Simulation summary

At the DFT (r2SCAN) level, Cu2Ir2S5O (P1) (remark: doubtful: the cell and its end members may not have kept one structure) shows an energy of mixing ΔE_mix (reference states: IrCuO3 and IrCuS3, both in space group C2/m) of 52.60 meV/atom.